Simulation summary

Compound	Space group	Functional	Remark	Result
Ni2BiSb	P-6m2, hexagonal	r²SCAN	with spin-orbit coupling	energy above competing phases 54 meV/atom
Zr9Au4C6	R-3m, rhombohedral	r²SCAN	-	energy above competing phases 39 meV/atom; cohesive energy 6.66 eV/atom; states at Fermi level 0.50 per eV per atom
PbLu15Bi15PdO48	R3, rhombohedral	r2SCANh	with spin-orbit coupling	energy above competing phases 62 meV/atom
Hf2N2Po	Immm, orthorhombic	r²SCAN	with spin-orbit coupling	energy above competing phases 64 meV/atom
LiCd2AlS4	P21, monoclinic	r2SCAN+rVV10	-	energy above competing phases 56 meV/atom
CaPb2MgO6	R3, rhombohedral	r²SCAN	-	energy above competing phases 34 meV/atom; cohesive energy 4.49 eV/atom
Y2TiN2Se2	I41/acd, tetragonal	r²SCAN	-	energy above competing phases 43 meV/atom
Ag4Bi7As8	P21/m, monoclinic	r2SCAN+rVV10	-	energy above competing phases 44 meV/atom; states at Fermi level 0.12 per eV per atom
YSc2PbN	P4/mmm	r²SCAN	-	energy above competing phases 119 meV/atom; states at Fermi level 0.69 per eV per atom
Co3Bi2S2	I213, cubic	r2SCAN+rVV10	with spin-orbit coupling	energy above competing phases 149 meV/atom
HgF2·H2O	P21/c, monoclinic	r2SCAN+rVV10	-	energy above competing phases 33 meV/atom
La23CmCu24Bi32	I-4	r2SCAN+rVV10	with spin-orbit coupling	energy above competing phases 32 meV/atom
PtInTe4	P2/m	r2SCAN+rVV10	-	energy above competing phases 45 meV/atom; states at Fermi level 0.32 per eV per atom
barium cuprate	P42/mmc, tetragonal	r2SCAN+U	-	energy above competing phases 29 meV/atom
Sc2Zr2GeSi2Se	Cmcm, orthorhombic	r²SCAN	-	energy above competing phases 48 meV/atom; cohesive energy 5.55 eV/atom; states at Fermi level 0.46 per eV per atom
Cs10Si4Te2Se	Cm, monoclinic	r2SCAN+rVV10	-	energy above competing phases 39 meV/atom